crystal	symmetry	case	theory	distance from the Bi atom to its nearest neighbour, Ge (charge +1) [Å]	displacement of the Bi atom from the lattice site (charge +1) [Å]	distance from the Bi atom to its nearest neighbour, Ge (charge 0) [Å]	displacement of the Bi atom from the lattice site (charge 0) [Å]	distance from the Bi atom to its nearest neighbour, Ge (charge -1) [Å]	displacement of the Bi atom from the lattice site (charge -1) [Å]
ordered GeSe$_{0.75}$S$_{0.25}$	P$\bar{1}$	sulfur-site bismuth, an ordered alloy	DD-RSH-CAM	2.79	0.44	2.78	0.18	2.77	0.25